Calculated properties

Calculations on xenon (Xe) (Im3̄m) with rVV10 yield a median optical transition energy E_med of 9.479 eV. Calculations on SrCu₂GeS₄ (I4̄2m) (on the lattice of CaCu2GeS4) with AK13 yield a median optical transition energy E_med of 6.230 eV. With mTASK, we obtain for antimonyl chloride (SbOCl) (P4/nmm) a median optical transition energy E_med of 7.141 eV. With r2SCAN, we obtain for tantala (Ta₂O₅) (C2/m) (at 6 GPa) a median optical transition energy E_med of 7.456 eV. Calculations on AuBSe₂ (I4̄2d) with MVS yield a median optical transition energy E_med of 5.158 eV. With r2SCAN, we obtain for RhSnTe (P21/c) a median optical transition energy E_med of 2.269 eV. Calculations on K2HfHF5 (Amm2) (at 8 GPa) with PBEsol yield a median optical transition energy E_med of 12.12 eV. With GW (G0W0@HSE06), we obtain for STO (SrTiO₃) (Imma) a median optical transition energy E_med of 8.140 eV. With LAK, we obtain for CsRbLa2O4 (P-6m2) (-3% uniaxial strain along [1-100]) a median optical transition energy E_med of 8.983 eV, an energy relative to the unstrained structure of 7.910 meV per atom and an applied uniaxial stress (σ > 0 for tension) of -3.795 GPa. With MS1, we obtain for Ca₅B₃O₉F (Cm) (+6.75% shear strain between [100] and [010]) a median optical transition energy E_med of 11.14 eV. With HSE12, we obtain for Hg4Se3S (Pm) a median optical transition energy E_med of 5.411 eV. With TASK, we obtain for strontia (SrO) (P6₃/mmc) (+2% biaxial strain in the (11-20) plane, other dimensions held) a median optical transition energy E_med of 10.40 eV.